Simulation summary

At the r2SCAN + spin-orbit coupling level, monoclinic Ti2Pt2SnGe (space group Pm, No. 6) shows a valence-band spin splitting of 0.00 meV and a spin splitting of the conduction band of 0.00 meV.
According to r2SCAN + spin-orbit coupling, monoclinic C4H14N2O11S2U (space group C2/c, No. 15) has a valence-band spin splitting of 0.00 meV, a valence-band spin-splitting coefficient α of 0.00 eV Å, a spin splitting of the conduction band of 0.00 meV and a CB spin-splitting coefficient α of 0.00 eV Å.
At the r2SCAN + spin-orbit coupling level, triclinic C18H30CdN4O6S2 (space group P-1, No. 2) shows a valence-band spin splitting of 0.00 meV, a valence-band spin-splitting coefficient α of 0.00 eV Å, a spin splitting of the conduction band of 0.00 meV and a CB spin-splitting coefficient α of 0.00 eV Å.
According to r2SCAN + spin-orbit coupling, monoclinic Rb2GeO3 (space group P2_1/c, No. 14) has a valence-band spin splitting of 0.00 meV, a valence-band spin-splitting coefficient α of 0.00 eV Å, a spin splitting of the conduction band of 0.00 meV and a CB spin-splitting coefficient α of 0.00 eV Å.